Calculated properties

[r2SCAN on HSE06 geometries] gallium(III) nitride (GaN), Be_Ga–V_Ga, charge -2, spin 1, about C1 symmetry, nucleus: Ga with 4 N at 1.92 to 1.97 Å, 1.92 Å from the atom with the most spin (remark: the isotropic part lacks core polarization; in a test radical the isotropic part was over 25% off the all-electron value): gallium-69 contact hyperfine constant = -61.7 MHz, axial hyperfine coupling constant b of ⁶⁹Ga (with A∥ = a + 2b) = 1.01 MHz